(101) surface of α-cristobalite SiO<sub>2</sub> with 4.9 Q³ silanols/nm², band of the antisymmetric Mo-Cl stretch of Cl bonded to Mo (the higher in wavenumber of 2 such; one mode per cell) at the reacting site before the step O-MoCl4* + NH3 → O-MoCl3(NH2)* + HCl (earlier: MoCl5 binds at O-H and loses Cl as HCl), cell area 1.6 nm²; rev-vdW-DF2 (remark: not checked against measurements); infrared intensity (per cell, field normal to the surface): 0.3 km/mol
amorphous mixed oxide of indium, gallium and zinc in the atomic proportions 5:1:6, O atom (bonded to 3 In and 1 Zn; 3.23 Å from the defect) at an O vacancy holding one H (charge -1; as H on metal; the missing O was bonded to 2 In and 2 Zn; nearest metals Zn at 1.9 Å, In at 2.1 Å, In at 2.1 Å, Zn at 2.5 Å and In at 3.2 Å); r²SCAN (remark: such values missed their lab check; a learned potential made the glass; it may ionize in a larger cell; metals trap two of the electrons, and in HSE06 such forms are almost never as stable as charge +1); quadrupole coupling C_Q of ¹⁷O: -2.34 MHz; field-gradient asymmetry η: 0.60
vanadium(IV) fluoride (space group P2<sub>1</sub>/c, No. 14); optB88-vdW//rev-vdW-DF2 (remark: not checked against measurements; has imaginary modes; open d shells are described poorly without a U); harmonic free energy of formation at 200 °C (from solid V and F2 gas at 1 bar): -2.647 eV/atom; harmonic free energy of formation at 300 °C (from solid V and F2 gas at 1 bar): -2.584 eV/atom; harmonic free energy of formation at 400 °C (from solid V and F2 gas at 1 bar): -2.521 eV/atom
Mo (space group Im-3m), in tension along [100], other stresses relaxed; RPBE; true tensile stress (at 1% tensile strain): 3.58 GPa; true tensile stress (at 2.5% tensile strain): 8.64 GPa; true tensile stress (at 5% tensile strain): 16.0 GPa; true tensile stress (at 7.5% tensile strain): 21.7 GPa; true tensile stress (at 10% tensile strain): 25.8 GPa; true tensile stress (at 11.2% tensile strain): 26.9 GPa
an isolated pair of neutral Nb and Hf atoms, lowest electronic state found, head-on collision, by centre-of-mass energy; scalar-relativistic Hartree-Fock (remark: not checked against measurements); distance of closest approach (at 300 eV): 0.936 Å; distance of closest approach (at 1000 eV): 0.699 Å; distance of closest approach (at 3000 eV): 0.517 Å
elemental ruthenium (space group P6<sub>3</sub>/mmc, No. 194), Ag substituting for Ru at an ⟨a⟩-type edge dislocation on the prismatic plane, Burgers vector b = 1/3⟨11-20⟩, dislocation line ∥ [0001], glide plane (1-100), defect spacing along the line 8.5 Å; GGA-PBEsol (remark: the same calculation in r2SCAN missed its lab check in other metals); binding energy to the dislocation (positive if they attract): 1.50 eV
W(110) with 3.5 Cl/nm² on the terrace, etch step *WOCl2 + *Cl → WOCl3(g) (the W is an adatom, and takes Cl from the terrace), 1.13 nm² surface cell; RPBE//r2SCAN+rVV10 (remark: not checked against measurements; a higher saddle may lie on the way; the product is barely a minimum); reverse barrier (from the adsorbed products): 0.01 eV
a-InGaZnO<sub>4</sub>, O atom (bonded to 1 In and 2 Ga; 3.85 Å from the defect) at interstitial H (charge +1; as a hydroxyl; nearest metals In at 2.5 Å, In at 2.7 Å, Ga at 2.7 Å, Ga at 2.9 Å and In at 3.1 Å); r²SCAN (remark: such values missed their lab check; a learned potential made the glass); quadrupole coupling C_Q of ¹⁷O: 4.81 MHz; field-gradient asymmetry η: 0.59